Computed values

Calculations on NaSbTe2 (Fd-3m) with HSE06, on the structure from r2SCAN+rVV10, of the electrons alone, at long wavelengths yield an optical birefringence from the HSE06 hybrid functional of 0.000 and a refractive index n (HSE06) of 3.723. Calculations on LaAcAl2O6 (Fm-3m) (temperature: 300, mass of: Ac, mass: 138.9) with Boltzmann equation in r2SCAN, with Ac's mass set to 138.9 yield a relative coherence contribution to the lattice thermal conductivity at 300 K (BTE, r2SCAN, one element's mass changed) of 7.00 %, a four-phonon contribution to the total scattering rate of heat-carrying phonons at 300 K with one element's mass modified (BTE, r2SCAN) of 11.0 %, a mean free path Λ_50 at which the normalized cumulative κ_lat reaches 0.5 (r²SCAN BTE, one element's mass modified, T = 300 K) of 5.3 nm, a BTE-calculated LTC along the a axis at 300 K using r2SCAN with one element assigned a different mass of 9.79 W/m·K, a b-axis lattice thermal conductivity at 300 K (BTE, r2SCAN) with the atomic mass of one element changed of 9.79 W/m·K and a phonon thermal conductivity in the c direction at 300 K from the BTE with r2SCAN force constants and one element assigned a different mass of 9.79 W/m·K. Calculations on calcium polonide (Fm-3m) with HSE06 hybrid DFT yield a calculated E_g (direct) of 2.48 eV. Calculations on CaZrO2 (P63/mmc) with r2SCAN, quasi-harmonic to first order yield an average linear CTE at 300 K (r2SCAN) of 8.6 10⁻⁶/K, a r²SCAN mean coefficient of linear thermal expansion (CLTE) between 300 and 1000 K of 9.9 10⁻⁶/K, a thermodynamic Gruneisen parameter γ_th at T = 300 K from the r2SCAN meta-GGA of 1.61 and a thermal pressure coefficient αK_T at 300 K calculated with r²SCAN of 4.29 MPa/K. With BEEF-vdW against the same mixture relaxed again, we obtain for CaTb3Sc4Te8 (R-3m) (compare: mixture) a BEEF-vdW decomposition energy ΔE_d (compound minus competing-phase mixture) of 67 meV atom⁻¹. With r2SCAN meta-GGA, we obtain for TiTa3 (C2/m) a calculated density of 13.74 g/cc, a cohesive energy of the solid of 7.10 eV/atom and a density of states at the Fermi level of 1.261 per eV per atom. With r2SCAN meta-GGA, we obtain for SrTe2 (Pa-3) a calculated density of 4.60 g/cc, a formation energy ΔE_cp relative to the most competing phases of 99 meV atom⁻¹ and a cohesive energy of the solid of 3.37 eV/atom. Calculations on InS (P63/mmc) (temperature: 900, bands: hse06, carriers: holes, doping: 19) with AMSET without the carriers' screening of phonons (r2SCAN's bands fitted to HSE06's, with spin-orbit coupling) yield a hole mobility at 900 K (AMSET) of 8 cm²/Vs, a second-best-axis μ_p at 900 K computed with AMSET of 3 cm²/Vs, a relative contribution of polar optical phonons to hole scattering in the pure crystal at 900 K of 86 %, an intrinsic hole–polar-phonon scattering rate at 900 K of 252.5 per ps, a μ_p from AMSET at 900 K and 10¹⁹ holes/cm³ of 7 cm²/Vs and an AMSET electrical conductivity at 900 K for a hole concentration of 10¹⁹ cm⁻³ of 11 S/cm.